[HISS] interstitial O near the a-SiO2/a-InGaZnO4 interface in structure model 2, within amorphous InGaZnO4, 5.2 Å off interface 2, attached to 1 O in charge state q = +2, to 1 Si and 2 Zn in charge state q = -2 (remark: one site in one model; a metastable level in HSE06; its depth differs with its charge; the same calculation in HSE06 missed its lab check): thermodynamic charge-state transition energy (-1/-2) measured from the valence band top of amorphous InGaZnO4 = 2.01 eV